{"formula": "orthorhombic hafnium tantalum nitride HfTa₂N", "sg": "Cmc2₁, orthorhombic", "xc": "r2SCAN meta-GGA", "density of states within about 0.2 eV of the Fermi energy [states/eV per atom]": 0.515}
{"formula": "orthorhombic AuPd₃ intermetallic", "sg": "Cmmm, orthorhombic", "case": "external pressure of 4.5 GPa", "xc": "r2SCAN meta-GGA", "density of states within about 0.2 eV of the Fermi energy [states/eV per atom]": 1.373, "average electron speed at the Fermi level [10⁵ m/s]": 2.837}
{"formula": "tetragonal Ti₅Nb₄Al intermetallic", "sg": "P4/mmm, tetragonal", "xc": "v2-sregTM", "density of states within about 0.2 eV of the Fermi energy [states/eV per atom]": 1.696}
{"formula": "monoclinic Fe₃Ni intermetallic", "sg": "P2/m, monoclinic", "xc": "WC", "density of states within about 0.2 eV of the Fermi energy [states/eV per atom]": 1.102, "average electron speed at the Fermi level [10⁵ m/s]": 2.606, "spin polarization near the Fermi level [%]": -28.20, "maximum site-projected spin moment [μB]": 2.413}
{"formula": "rhombohedral manganese molybdenum nitride Mn₂MoN", "sg": "R3m, rhombohedral", "xc": "DFT (PBEsol)", "density of states within about 0.2 eV of the Fermi energy [states/eV per atom]": 1.031, "average electron speed at the Fermi level [10⁵ m/s]": 2.574, "spin polarization near the Fermi level [%]": -7.67, "maximum site-projected spin moment [μB]": 1.010, "energy difference ΔE with respect to the P6̄m2 phase [meV atom⁻¹]": 39.96}
{"formula": "triclinic TiAu₂Ag₆ intermetallic", "sg": "P1̄, triclinic", "case": "fixed MnAu₂Ag₆ cell", "xc": "optPBE-vdW", "density of states within about 0.2 eV of the Fermi energy [states/eV per atom]": 0.486}
{"formula": "L12-ordered Au₃Cu", "case": "biaxially strained by +2% in the (110) plane", "xc": "r²SCAN+D3(BJ)", "remark": "doubtful", "density of states within about 0.2 eV of the Fermi energy [states/eV per atom]": 0.315, "average electron speed at the Fermi level [10⁵ m/s]": 9.204}
{"formula": "monoclinic sodium titanium hafnium telluride NaTiHfTe₄", "sg": "Cm, monoclinic", "case": "fixed NaCrHfTe₄ cell", "xc": "DFT (PBEsol)", "density of states within about 0.2 eV of the Fermi energy [states/eV per atom]": 0.620, "spin polarization near the Fermi level [%]": 15.62, "maximum site-projected spin moment [μB]": 0.219}
{"formula": "CoPdSi4", "sg": "R-3m", "xc": "DFT-LDA", "density of states within about 0.2 eV of the Fermi energy [states/eV per atom]": 0.185}
{"formula": "orthorhombic MoPt₂Co intermetallic", "sg": "Cmcm, orthorhombic", "xc": "DFT-LDA", "density of states within about 0.2 eV of the Fermi energy [states/eV per atom]": 1.079, "spin polarization near the Fermi level [%]": -24.52, "maximum site-projected spin moment [μB]": 0.522}
{"formula": "orthorhombic V₃GeN", "sg": "Cmcm, orthorhombic", "xc": "DFT (PBEsol)", "density of states within about 0.2 eV of the Fermi energy [states/eV per atom]": 0.765}
{"formula": "tetragonal platinum nickel germanide PtNi₃Ge₂", "sg": "P4mm, tetragonal", "xc": "r2SCAN meta-GGA", "density of states within about 0.2 eV of the Fermi energy [states/eV per atom]": 0.224}
{"formula": "cubic LaNbCo₄ intermetallic", "sg": "F4̄3m, cubic", "xc": "WC", "density of states within about 0.2 eV of the Fermi energy [states/eV per atom]": 1.334}
{"formula": "SbBPAs", "sg": "R3m", "xc": "HSEsol", "density of states within about 0.2 eV of the Fermi energy [states/eV per atom]": 0.190, "average electron speed at the Fermi level [10⁵ m/s]": 15.45}
{"formula": "WRh2Al", "sg": "P4/mmm", "case": "-1% biaxial strain in the (100) plane", "xc": "mTASK", "density of states within about 0.2 eV of the Fermi energy [states/eV per atom]": 0.238, "average electron speed at the Fermi level [10⁵ m/s]": 7.564}
{"formula": "tetragonal YSc₂Pd₃ intermetallic", "sg": "P4/mmm, tetragonal", "case": "biaxially strained by +0.8% in the (001) plane", "xc": "TASK", "density of states within about 0.2 eV of the Fermi energy [states/eV per atom]": 0.553}
{"formula": "monoclinic WOI₃", "sg": "C2/m, monoclinic", "xc": "r²SCAN+rVV10", "density of states within about 0.2 eV of the Fermi energy [states/eV per atom]": 0.644}
{"formula": "trigonal CoNi₃Sn₂ intermetallic", "sg": "P3̄m1, trigonal", "case": "biaxially strained by -2.4% in the (0001) plane", "xc": "DFT (PBEsol)", "density of states within about 0.2 eV of the Fermi energy [states/eV per atom]": 0.640, "energy difference ΔE with respect to the unstrained lattice [meV atom⁻¹]": 20.79, "mean in-plane stress (negative in compression) [GPa]": -10.68}
{"formula": "tetragonal TiFePt₂ intermetallic", "sg": "I4/mmm, tetragonal", "xc": "r2SCAN meta-GGA", "density of states within about 0.2 eV of the Fermi energy [states/eV per atom]": 0.509, "average electron speed at the Fermi level [10⁵ m/s]": 4.697, "spin polarization near the Fermi level [%]": -21.05, "polycrystalline shear modulus in the Voigt-Reuss-Hill approximation [GPa]": 107.7, "Young's modulus E in the Hill approximation [GPa]": 277.6, "C11 [GPa]": 302.7}
{"formula": "tetragonal ordered YIn₀.₅Ga₀.₅", "sg": "P4/mmm, tetragonal", "xc": "DFT (PBEsol)", "remark": "doubtful", "density of states within about 0.2 eV of the Fermi energy [states/eV per atom]": 0.553, "average electron speed at the Fermi level [10⁵ m/s]": 3.787}
{"formula": "Zr4Pt2NiPd", "sg": "Pm", "case": "+1.6% biaxial strain in the (001) plane", "xc": "DFT (PBEsol)", "density of states within about 0.2 eV of the Fermi energy [states/eV per atom]": 0.798, "energy difference ΔE with respect to the unstrained lattice [meV atom⁻¹]": 4.429, "mean in-plane stress (negative in compression) [GPa]": 2.376}
{"formula": "tetragonal carbon", "sg": "I4/mmm, tetragonal", "xc": "HISS", "density of states within about 0.2 eV of the Fermi energy [states/eV per atom]": 0.207, "average electron speed at the Fermi level [10⁵ m/s]": 12.86}
{"formula": "tetragonal AgPtCuAl₅ intermetallic", "sg": "P4mm, tetragonal", "case": "[001] axis strained uniaxially by -0.75%", "xc": "r2SCAN meta-GGA", "density of states within about 0.2 eV of the Fermi energy [states/eV per atom]": 0.276, "energy difference ΔE with respect to the unstrained lattice [meV atom⁻¹]": 0.323, "uniaxial stress σ (positive in tension) [GPa]": -1.077}
{"formula": "monoclinic Zr₆C₃N", "sg": "C2, monoclinic", "xc": "SOGGA", "density of states within about 0.2 eV of the Fermi energy [states/eV per atom]": 0.477}